Calculated properties

pristine NiAl(110), surface Ni atom (bonded to 6 Al and 3 Ni, and to O of the adsorbate; 0.2 Å below the adsorbate-free surface's top heavy atom) beside intact adsorbed SO2, at a coverage of 1.08/nm² by RPBE ΔSCF on r²SCAN+rVV10 geometries (remark: its lab check passed, but had no case like this) → Ni 2p3/2 BE (vs. EF, one-point calibration to experiment) 852.28 eV, EB(Ni 2p3/2) − EB(substrate Ni 2p3/2) -0.59 eV